[a collision-limit estimate on PBE0-D3(BJ)] gas-phase reaction GaHEt2 → GaHEt + Et (remark: not checked against measurements): log10 of an upper bound on the high-pressure rate constant in s⁻¹ at 200 °C = -11.2, log10 of an upper bound on the high-pressure rate constant in s⁻¹ at 300 °C = -5.8, log10 of an upper bound on the high-pressure rate constant in s⁻¹ at 400 °C = -1.9
[a collision-limit estimate on CCSD(T)//PBE0-D3(BJ)] the gas-phase reaction ZnClBr → ZnCl + Br (remark: not checked against measurements): log10 of an upper bound on the high-pressure rate constant in s⁻¹ at 200 °C = -25.7, log10 of an upper bound on the high-pressure rate constant in s⁻¹ at 300 °C = -18.4, log10 of an upper bound on the high-pressure rate constant in s⁻¹ at 400 °C = -13.2
[a collision-limit estimate on ωB97M(2)//PBE0-D3(BJ)] gas-phase reaction CoCl2(NH2Me) → CoCl2 + MeNH2 (remark: not checked against measurements): log10 of an upper bound on the high-pressure rate constant in s⁻¹ at 200 °C = 3.6, log10 of an upper bound on the high-pressure rate constant in s⁻¹ at 300 °C = 5.9, log10 of an upper bound on the high-pressure rate constant in s⁻¹ at 400 °C = 7.5
[a collision-limit estimate on ωB97M(2)//PBE0-D3(BJ)] gas-phase reaction BMe2(nBu) → BMe2 + nBu (remark: not checked against measurements): log10 of an upper bound on the high-pressure rate constant in s⁻¹ at 200 °C = -26.9, log10 of an upper bound on the high-pressure rate constant in s⁻¹ at 300 °C = -18.7, log10 of an upper bound on the high-pressure rate constant in s⁻¹ at 400 °C = -12.9
[a collision-limit estimate on ωB97M(2)//PBE0-D3(BJ)] gas-phase reaction Zr(MeCp)2Me(OMe) → Zr(MeCp)2Me + OMe (remark: not checked against measurements): log10 of an upper bound on the high-pressure rate constant in s⁻¹ at 200 °C = -27.9, log10 of an upper bound on the high-pressure rate constant in s⁻¹ at 300 °C = -19.6, log10 of an upper bound on the high-pressure rate constant in s⁻¹ at 400 °C = -13.8
[a collision-limit estimate on r2SCAN-D4//PBE0-D3(BJ)] the gas-phase reaction Si(NMe2)3(OH) → Si(NMe2)2(OH) + NMe2 (remark: not checked against measurements): log10 of an upper bound on the high-pressure rate constant in s⁻¹ at 200 °C = -21.1, log10 of an upper bound on the high-pressure rate constant in s⁻¹ at 300 °C = -13.9, log10 of an upper bound on the high-pressure rate constant in s⁻¹ at 400 °C = -8.8
[a collision-limit estimate on r2SCAN-D4//PBE0-D3(BJ)] the gas-phase reaction CH2I2 → CH2I + I (remark: not checked against measurements): log10 of an upper bound on the high-pressure rate constant in s⁻¹ at 200 °C = -4.2, log10 of an upper bound on the high-pressure rate constant in s⁻¹ at 300 °C = -0.5, log10 of an upper bound on the high-pressure rate constant in s⁻¹ at 400 °C = 2.1
[a collision-limit estimate on r2SCAN-D4//PBE0-D3(BJ)] gas-phase reaction [ZnCl(OMe)]2 → 2 ZnCl(OMe) (remark: not checked against measurements): log10 of an upper bound on the high-pressure rate constant in s⁻¹ at 200 °C = -1.8, log10 of an upper bound on the high-pressure rate constant in s⁻¹ at 300 °C = 1.8, log10 of an upper bound on the high-pressure rate constant in s⁻¹ at 400 °C = 4.3
[a collision-limit estimate on ωB97M-V//PBE0-D3(BJ)] the gas-phase reaction Li(nacnac) → Li + nacnac, nacnac: N,N'-dimethyl-2,4-pentanediiminato (remark: not checked against measurements): log10 of an upper bound on the high-pressure rate constant in s⁻¹ at 200 °C = -26.0, log10 of an upper bound on the high-pressure rate constant in s⁻¹ at 300 °C = -18.4, log10 of an upper bound on the high-pressure rate constant in s⁻¹ at 400 °C = -13.0
[a collision-limit estimate on ωB97M(2)//PBE0-D3(BJ)] the gas-phase reaction GeH3Ph → GeH3 + Ph (remark: not checked against measurements): log10 of an upper bound on the high-pressure rate constant in s⁻¹ at 200 °C = -23.0, log10 of an upper bound on the high-pressure rate constant in s⁻¹ at 300 °C = -15.9, log10 of an upper bound on the high-pressure rate constant in s⁻¹ at 400 °C = -10.9
[a collision-limit estimate on PBE0-D3(BJ)] the gas-phase reaction [ZnH(NH2)]2 → 2 ZnH(NH2) (remark: not checked against measurements): log10 of an upper bound on the high-pressure rate constant in s⁻¹ at 200 °C = 3.7, log10 of an upper bound on the high-pressure rate constant in s⁻¹ at 300 °C = 6.2, log10 of an upper bound on the high-pressure rate constant in s⁻¹ at 400 °C = 8.0
[a collision-limit estimate on PBE0-D3(BJ)] gas-phase reaction MgCp(iPr) → MgCp + iPr (remark: not checked against measurements): log10 of an upper bound on the high-pressure rate constant in s⁻¹ at 200 °C = -3.9, log10 of an upper bound on the high-pressure rate constant in s⁻¹ at 300 °C = -0.1, log10 of an upper bound on the high-pressure rate constant in s⁻¹ at 400 °C = 2.7
[a collision-limit estimate on r2SCAN-D4//PBE0-D3(BJ)] gas-phase reaction GeH3(NH2) → GeH3 + NH2 (remark: not checked against measurements): log10 of an upper bound on the high-pressure rate constant in s⁻¹ at 200 °C = -18.3, log10 of an upper bound on the high-pressure rate constant in s⁻¹ at 300 °C = -12.0, log10 of an upper bound on the high-pressure rate constant in s⁻¹ at 400 °C = -7.6
[a collision-limit estimate on ωB97M-V//PBE0-D3(BJ)] the gas-phase reaction Bi(NHtBu)3 → Bi(NHtBu)2 + NHtBu (remark: not checked against measurements): log10 of an upper bound on the high-pressure rate constant in s⁻¹ at 200 °C = -3.4, log10 of an upper bound on the high-pressure rate constant in s⁻¹ at 300 °C = 0.9, log10 of an upper bound on the high-pressure rate constant in s⁻¹ at 400 °C = 3.9
[a collision-limit estimate on CCSD(T)//PBE0-D3(BJ)] gas-phase reaction CuCp(NH3) → CuCp + NH3 (remark: not checked against measurements): log10 of an upper bound on the high-pressure rate constant in s⁻¹ at 200 °C = -1.9, log10 of an upper bound on the high-pressure rate constant in s⁻¹ at 300 °C = 1.2, log10 of an upper bound on the high-pressure rate constant in s⁻¹ at 400 °C = 3.3
[a collision-limit estimate on ωB97M-V//PBE0-D3(BJ)] the gas-phase reaction AlMeCl2(SMe2) → AlMeCl2 + Me2S (remark: not checked against measurements): log10 of an upper bound on the high-pressure rate constant in s⁻¹ at 200 °C = 6.9, log10 of an upper bound on the high-pressure rate constant in s⁻¹ at 300 °C = 8.8, log10 of an upper bound on the high-pressure rate constant in s⁻¹ at 400 °C = 10.1